r²SCAN gives BaMgO2 (barium magnesium oxide) in P3_121 (at 300 K) a 3rd-order/2nd-order force ratio in percent for thermal displacements with classical statistics of 17, a % of heat-carrying phonon scattering from 4ph processes of 7 and a 100 × κ_C/(κ_P + κ_C) of 10.
r²SCAN predicts that SrF2 (strontium fluoride) in P-62m (at 300 K) has a single-grain lattice thermal conductivity κ_l (a axis, 100 nm grain) of 1.6 W/m·K, a single-grain lattice thermal conductivity κ_l (b axis, 100 nm grain) of 1.6 W/m·K and a κ_L ∥ c (within one 100 nm grain) of 2.0 W/m·K.
r2SCAN+U predicts that CaMnSbO6 in P-31c (at 300 K) has a median speed of the phonons responsible for heat conduction along the easiest heat-flow direction of 2.5 km s⁻¹ and a median τ of heat-carrying phonons along the κ_max direction of 7.6 ps.
HSE gives Cs2Pd3Se4 (cesium palladium selenide) in Fmmm an ε_inf of 6.38, an optical refractive index of 2.52, a birefringence of 0.488, a reflectivity below the band gap of 0.187 and an α_el of 38.9 Å³ per formula unit.
HSE gives CdC2O2N2H6I2 in P-1 an ε_inf of 3.09, an optical refractive index of 1.76, a birefringence of 0.120, a reflectivity below the band gap of 0.076 and an α_el of 22.1 Å³ per formula unit.
r²SCAN predicts that Pt3In7 intermetallic in Im-3m has a plasma frequency of 4.7 eV, a root-mean-square Fermi velocity of 0.92 ×10⁶ m/s, a spin-summed Fermi-level DOS of 0.21 per eV per atom, an electron–phonon mass-enhancement parameter λ of 0.25, an electron-phonon coupling parameter for transport of 0.26 and a median phonon energy weighted by α_tr²F(ω)/ω of 9.9 meV.
HSE06 + SOC gives CaP3 (calcium phosphide) in P-1 an intrinsic thermopower along the most conductive direction at room temperature of 158 μV K⁻¹, an intrinsic thermopower along the most conductive direction at 600 K of 123 μV K⁻¹, an intrinsic thermopower along the most conductive direction at 900 K of 106 μV K⁻¹, an undoped Seebeck coefficient along the second-best conducting direction at room temperature of -374 μV K⁻¹, an undoped Seebeck coefficient along the second-best conducting direction at 600 K of -231 μV K⁻¹ and an undoped Seebeck coefficient along the second-best conducting direction at 900 K of -180 μV K⁻¹.
r²SCAN predicts that MgGeAs2 in I-42d has a per cent change in a-axis length for a unit-cell volume change of 1 per cent of 0.28 and an axial strain ε_c (%) at a volume strain of 1% of 0.43.
r2SCAN + SOC gives electron carriers in IrSbP in P2_1/c (remark: The undoped crystal's own electrons and holes change the coefficient by 10 μV/K or more up to 10¹⁸ per cm³ at 900 K, and the second set's often at heavier doping and lower temperature too. Those values hang on the gap, and on giving electrons and holes the same relaxation time. r2SCAN usually makes a gap too narrow. HSE06 gives these bands a gap of 1.39 eV) a peak thermoelectric power factor per relaxation time at room temperature for a thermopower magnitude of 100 μV/K or more of 17 ×10¹⁰ W/(m K² s).
PBEsol + SOC predicts that Pt2CuAl in P4/mmm has an intrinsic resistivity at 300 K of 13.0 μΩ·cm.
r²SCAN gives Mg3Hf2ZrN6 (magnesium hafnium zirconium nitride) in C2/m a strongest infrared line wavenumber of 297 cm-1, an absolute infrared intensity of the most intense band of 6788 km/mol, a sum of IR intensities of 21522 km/mol and a max. polar LO freq. of 676 cm-1.
r²SCAN predicts that Bi2Ti2O7 (bismuth titanium oxide) in C2/m (remark: without LO-TO splitting) has an ω_max(Γ) of 831 cm-1.